Computed values

According to PET-OMAD-S (machine-learned potential), the neutral V(Sn) defect in Ge4Si3Sn (Amm2) (supercell size: 32 atoms, reference: pure elements) has an E_form of 1.8 eV.

According to PET-OMat-S (machine-learned potential), the neutral V(Al) defect in AlCu2InSe4 (P-3m1) (supercell size: 32 atoms, reference: pure elements) has an E_form of 3.5 eV.

According to DFT (r2SCAN), a neutral Ga-on-Y antisite in Y6AlGaC2 (Fm-3m) (30-atom cell, from the pure elements) has an E_form of 2.1 eV.

At the DFT-PBEsol level, the neutral V(Hf) defect (site 1 of 2) in C4Hf3Zr (Pmmm) (supercell size: 32 atoms, reference: pure elements) (remark: doubtful: it includes the strain energy of another functional's geometry) shows an E_form of 9.5 eV.

At the MACE-MPA-0 (machine-learned potential) level, the neutral Cu(Al) defect in AlCu (R-3m) (Al-rich case, periodic cell with 32 atoms) shows an E_form of 0.1 eV.

At the LAK level, a neutral S vacancy (next to 2 Si and 1 Sn) in SnSiS2Se2 (Pm) (24-atom cell, from the pure elements) (remark: doubtful: it includes the strain energy of another functional's geometry) shows an E_form of 1.3 eV.

At the DFT-PBE level, the neutral V(Ag) defect in silver subfluoride (Ag2F) (F-rich case, periodic cell with 27 atoms) shows an E_form of -0.5 eV.

At the WC level, the neutral Ge(Mg) defect (site 1 of 2) in GeMg2O6Si (R3) (supercell size: 40 atoms, reference: pure elements) (remark: doubtful: it includes the strain energy of another functional's geometry) shows an E_form of 5.0 eV.